{"compound": "hexagonal YFeO₃", "space_group": "P6₃/mmc", "method": "r²SCAN+U", "electron occupation of the 4d subshell per yttrium atom": 1.2, "yttrium 4d band centre (filled states only, valence band top at zero) [eV]": -3.13, "electron occupation of the 3d subshell per iron atom": 5.7, "iron 3d band centre (filled states only, valence band top at zero) [eV]": -5.84, "electron occupation of the 2p subshell per oxygen atom": 5.1, "oxygen 2p band centre (filled states only, valence band top at zero) [eV]": -2.59}
{"compound": "NaBaP3O9·3H2O", "space_group": "P-1", "method": "r²SCAN shifted to the HSE06 gap", "refractive index n at 40° from [010] (λ = 589 nm)": 1.52, "refractive index at 589 nm at 17° to the c axis": 1.53, "index of refraction at 32° to the a-axis for a wavelength of 589 nm": 1.56}
{"compound": "La₂ScHfP₄", "space_group": "P2/m", "method": "r2SCAN meta-GGA", "unscreened Drude plasma frequency ħω_p [eV]": 3.83, "minimum unscreened plasma energy over polarizations [eV]": 3.75, "lowest-energy plasmon [eV]": 0.98, "above-plasmon transparency window width [eV]": 0.12, "solar absorptance α_s (opaque) [%]": 61, "daylight transmission at 10 nm thickness [%]": 37}
{"compound": "Y2GaSnGe", "space_group": "Pmmn", "method": "r2SCAN meta-GGA", "minimum gallium–germanium bond distance d_min [Å]": 2.49, "minimum gallium–tin bond distance d_min [Å]": 2.76, "minimum yttrium–germanium bond distance d_min [Å]": 3.08}
{"compound": "CaYAuTe₃", "space_group": "Cmcm", "method": "r²SCAN+rVV10", "volume [A^3/atom]": 28.8}
{"compound": "Pt₃In", "space_group": "I4/mmm", "method": "r2SCAN meta-GGA", "reflectance at 450 nm [%]": 58, "reflectance at 550 nm [%]": 64, "reflectance at 633 nm [%]": 67, "reflectance at 650 nm [%]": 66}
{"compound": "RbAcGeO4", "space_group": "P21/m", "method": "r2SCAN meta-GGA", "m_h* along b [mₑ]": 0.95, "m_h at 2° to [100] [mₑ]": 6.7}
{"compound": "CrTi4S8", "space_group": "C2/m", "method": "r2SCAN meta-GGA", "magnetic moment [μB/atom]": 0.00}
{"compound": "BaPd₂In₂Ga", "space_group": "P4/mmm", "method": "r2SCAN meta-GGA", "magnitude of C_Q(Pd) [MHz]": 14.4, "highest pure quadrupole resonance frequency of palladium [MHz]": 4.31, "indium electric field gradient (V_zz) [×10²¹ V/m²]": 0.43, "η_Q(In)": 0.00, "magnitude of C_Q(In) [MHz]": 8.03, "highest pure quadrupole resonance frequency of indium [MHz]": 1.34}
{"compound": "LaIr₄Ge₂", "space_group": "P4₂/mnm", "system": "193Ir Mössbauer spectrum", "method": "r2SCAN meta-GGA", "isomer shift (IS) at the Ir site relative to Ir metal [mm/s]": -0.46}
{"compound": "PrPdSn", "space_group": "Pnma", "method": "r2SCAN meta-GGA", "interband ε_2 at 0.5 eV": 35, "interband ε_2 at 0.75 eV": 21, "interband ε_2 at 1 eV": 23, "interband ε_2 at 1.25 eV": 24, "interband ε_2 at 1.5 eV": 17, "interband ε_2 at 2 eV": 13}
{"compound": "ordered Ba₂.₅Ca₀.₅Ag₂", "space_group": "C2/m", "method": "r2SCAN meta-GGA", "average Bader charge of Ba [e]": 0.80, "average Bader charge of Ca [e]": 1.15, "average Bader charge of Ag [e]": -1.28}
{"compound": "Na₃Ce₂ScS₆", "space_group": "C2/m", "method": "HSE06 hybrid DFT", "calculated min. direct gap [eV]": 2.78}
{"compound": "Ca₃Cu₂O₄Cl₂", "space_group": "I4/mmm", "method": "r2SCAN meta-GGA", "Néel temperature T_N [K]": 262, "molecular-field ordering temperature [K]": 439, "Weiss temperature θ_W [K]": -308, "energy span of the magnon dispersion [meV]": 548, "spin-wave velocity v_sw (maximum) [km/s]": 170}
{"compound": "MnSiO₃ clinopyroxene", "method": "r²SCAN+U", "conduction-band effective mass at 20° from the c axis [mₑ]": 0.44, "m_e* along b [mₑ]": 0.46, "electron effective mass at 20° from the normal to the bc plane [mₑ]": 0.48}
{"compound": "AlSi₂Te₆", "space_group": "C2/c", "method": "r²SCAN+rVV10", "calculated band gap [eV]": 0.00}